First-principles data

- Sr2SH2 [P-3m1]: r2SCAN meta-GGA hole effective mass m_h* harmonically averaged over directions 0.580 m_0, median photon energy of the optical transitions 7.095 eV
- Rb₂VBr₂I₄ [I4/mmm, tetragonal]: HSE06 hybrid DFT (remark: doubtful) CBM effective mass 2.15 m_0
- TiHf₂TaSi₄ [Pmmm, orthorhombic], under uniaxial strain of -1.5% in the [100] direction: DFT (PBEsol) volume 15.8 Å3/atom
- Lu₄Sc₂CoO₁₂ [P1, triclinic]: MACE-MPA-0 (machine-learned potential) incompressibility 148 GPa